orthorhombic intermetallic ScNiAl₂ [Cmcm] / Meep, on r²SCAN / wire-grid extinction ratio at 365 nm: 25.9 dB / wire-grid transmittance at 365 nm: 65 %
monoclinic intermetallic Sm₂Dy₃Ga₄ [P2₁/c] / r²SCAN with the coupling to phonons / Sommerfeld coefficient γ in r2SCAN, with any correction for spin-orbit coupling: 21.47 mJ/(mol K²)
monoclinic Be₂Si₂As₃P [C2] / PBEsol, with HSE06's band energies / ambipolar mobility: 605 cm²/(V s)
orthorhombic Al₂MgGeN₄ [Pmn2₁] / DD-RSH-CAM with spin-orbit coupling / calculated excess of the least direct gap over the band gap by DD-RSH-CAM: 0.00 eV
monoclinic Hf₂V₂C₃ (hafnium vanadium carbide) [C2/m], (3 1 1̄) face / r²SCAN / work function: 3.9 eV
orthorhombic ScTi₃N₄ (scandium titanium nitride) [Cmmm] / r²SCAN / spin polarisation of the current, negative for the minority spin: 0.00 % / lowest plasma frequency of any direction: 5.92 eV / highest plasma frequency of any direction: 6.03 eV / resistivity times mean free path: 8.6 10⁻¹⁶ Ω m² / resistivity times mean free path, along the best axis: 8.5 10⁻¹⁶ Ω m² / resistivity times mean free path, along the worst axis: 8.7 10⁻¹⁶ Ω m²
Zn2SiO4 [Pbca] / r²SCAN / electronic permittivity: 3.19 / lowest optical vibration: 58 cm⁻¹ / highest vibration at Γ, with the longitudinal shift: 1005 cm⁻¹ / polar coupling factor 1/ε∞ − 1/ε0: 0.1893
rhombohedral SrTiB₂O₆ [R3̄] / r²SCAN / bulk modulus: 120 GPa
Pd3Ge4 [R-3m] / anisotropic Eliashberg theory in r²SCAN / superconducting temperature by anisotropic Eliashberg theory in r2SCAN, with any correction for spin-orbit coupling: 5.8 K
eulytite-type Bi₄Ge₃O₁₂ / r²SCANh, of the electrons alone, at long wavelengths / birefringence: 0.000 / refractive index: 1.999 [expt.: refractive index = 2.15 (undoped)]
Rh2TaGa [Fm-3m], (211) surface / r²SCAN / work function: 4.3 eV
tetragonal Pb₂ZrTiO₆ (lead zirconium titanium oxide) [P4mm] / r²SCANh / formation energy: -2.6 eV/atom
Nb2Ru6B [Fm-3m], (331) surface / r²SCAN / work function: 4.5 eV
Ta4NbGe3 [I4/mcm] / r²SCAN / shear modulus: 118 GPa / Young's modulus: 297 GPa
triclinic Gd₂Ge₂O₇ [P1] / r²SCAN / bulk modulus: 121 GPa
tetragonal MgGaAlTe₄ (magnesium gallium aluminum telluride) [I4̄] / r²SCAN / density: 4.57 g/cm³ / energy above competing phases: 1 meV/atom / cohesive energy: 3.12 eV/atom
rhombohedral Hf₄N₃ (hafnium nitride) [R3̄m] / PBEsol / bulk modulus: 237 GPa
ScAgAl2 [P4/mmm] / phonons alone in r²SCAN, at 300 K / mean free path of electrons at 300 K in r2SCAN: 12.3 nm
orthorhombic Na₂CuP (sodium copper phosphide) [Cmcm] / r²SCAN / electronic permittivity by r2SCAN: 8.81
hexagonal Mg₂Sn₃O₈ (magnesium tin oxide) [P6₃mc] / Boltzmann equation in the hybrid HSE06 / share of the lattice thermal conductivity that is tunnelling between modes at 300 K by the Boltzmann equation in HSE06: 3.51 % / ratio of the best direction's lattice thermal conductivity to the worst's at 300 K by the Boltzmann equation in HSE06: 2.05 / lattice thermal conductivity in its worst direction at 300 K by the Boltzmann equation in HSE06: 6.67 W/(m K) / mean width of the phonons, as a share of their frequency, in HSE06 at 300 K: 1.3 % / mean lattice thermal conductivity at 300 K by the Boltzmann equation in HSE06: 11.36 W/(m K)
Hf6O [R-3] / r²SCAN / width of the hyperbolic range of photon energy: 0.00 eV / chroma C*: 2 / lightness L*: 77 / redness a*: 2 / yellowness b*: 0.0 / least plasma energy over polarisations: 2.04 eV
monoclinic Ca₂MgWO₆ (calcium magnesium tungsten oxide) [P2₁/c] / r²SCAN / lattice thermal conductivity in its best direction at 300 K by the Boltzmann equation in r2SCAN: 5.49 W/(m K)
rhombohedral Mg₃MoO₆ (magnesium molybdenum oxide) [R3̄] / r²SCAN+rVV10 (remark: without LO-TO splitting) / highest zone-center phonon: 836 cm-1
alpha-Ga₂O₃ [R3̄c], (101̄7) face / r²SCAN / surface energy: 1.5 J/m2